{"formula": "amorphous SiO₂ surface with 1.4 free OH/nm²", "case": "etch step (*O)3Si(OH) + HF(g) + HF(g) → (*O)2SiF(OH) + *OH + HF(g) (HF breaking the Si-O back bond, with a second HF as the proton's relay), at the Si atom initially coordinated to four O atoms at 1.62, 1.64, 1.64 and 1.66 Å, breaking the 1.66 Å bond, 1.45 nm² supercell", "xc": "HSE06-D3(BJ)//r2SCAN+rVV10", "remark": "one patch of a glass that a learned potential made; one site of one small amorphous model; other bonds change too; the surface is metastable, as it has a lower form", "calculated HOMO–LUMO gap of the thin slab at the transition state, including surface states [eV]": 6.70, "calculated thin-slab E_gap incl. surface states after reaction and desorption of any volatile product [eV]": 7.10, "highest occupied eigenvalue of the reacted slab, referenced to the vacuum level, with no gas-phase products present [eV]": -8.61, "vacuum-aligned lowest unoccupied level of the product slab, free of gaseous products [eV]": -1.50}